Computed values

According to r2SCAN on HSE06 geometries, the Mo$_\text{In}$–Mg$_\text{In}$ pair in c-indium oxide (charge +1, spin 1/2, on the In site with 6 O at a mean 2.18 Å and the In site with 6 O at a mean 2.19 Å, about C1 symmetry, nucleus: In with 6 O at 2.11 to 2.43 Å, 3.41 Å from the atom with the most spin) (remark: the isotropic part lacks core polarization) has an isotropic ¹¹⁵In hyperfine coupling a of 47.0 MHz and an axial ¹¹⁵In hyperfine coupling b (A∥ = a + 2b) of 0.53 MHz.